{"compound": "amorphous SiO2 with 4.1 OH/nm²", "system": "reaction O-H* + Ru(tmm)(CO)3 → O-Ru(CO)3(tmm·H)* (Ru(tmm)(CO)3 = tricarbonyl(trimethylenemethane)ruthenium) at a full inhibitor layer of butanoic acid (bound by nPrCOOH + OH* → C4H7O2* + H2O; 3.4 per nm²), lateral cell area: 1.45 nm²", "method": "r2SCAN+rVV10", "remark": "an unconfirmed saddle; one patch of a glass that a learned potential made; the slab has a lower form", "Bader charge of the reacting O atom at the transition state [e]": -1.53, "Bader charge of the reacting H atom at the transition state [e]": 0.27, "Bader charge of the reacting Ru atom at the transition state [e]": 0.95, "Bader charge of the reacting C atom at the transition state [e]": -0.20}
{"compound": "amorphous HfO2 with 6.7 OH/nm²", "system": "reaction [C2H3O2]* + Ru(tmm)(CO)3 → [C2H3O2]Ru(tmm)(CO)2* + CO (Ru(tmm)(CO)3 = tricarbonyl(trimethylenemethane)ruthenium) at a full inhibitor layer of acetic acid (bound by AcOH + OH* → C2H3O2* + H2O; 6.7 per nm²), lateral cell area: 1.19 nm²", "method": "r2SCAN+rVV10", "remark": "an unconfirmed saddle; one patch of a glass that a learned potential made", "Bader charge of the reacting O atom at the transition state [e]": -1.24, "Bader charge of the reacting Ru atom at the transition state [e]": 0.92, "Bader charge of the reacting C atom at the transition state [e]": 1.13}